DFT results

| compound | space group | system | theory | energy of formation [eV per atom] | observed |
|---|---|---|---|---|---|
| B2BeC2 | Pmmn | - | DFT-r2SCAN | -0.15 | - |
| Al3Pt2Si | Pn-3m | - | DFT-r2SCAN | -0.89 | - |
| BaMnTaO5 | C2/m | - | r2SCAN+U | -2.92 | - |
| MoO3 | P2/c | non-spin-polarized | r2SCAN+rVV10 | -2.09 | MoO3 (MoO3 type, Pnma): formation enthalpy = -745.6 kJ/mol (298 K) |